Calculated properties

Task: estimate the LDA on r2SCAN+rVV10 geometries result for a shorted metal-ferroelectric-metal structure of Pca2_1 Hf0.5Zr0.5O2(001) with Ti-terminated TiN(111) as top and bottom electrodes (8 cation planes thick, ordered alloy, rock-salt TiN strained to the film, abrupt single-domain model, polarization relative to cubic fluorite, Al in place of the metal of the electrode's first plane at the top interface, polarized toward the top interface) (remark: not checked against measurements; electrons in the film probably pin an interface's barrier; the film became distorted at an interface; the reference film became distorted at an interface).
Answer: ΔSBH_n (top interface, relative to unmodified) -0.07 eV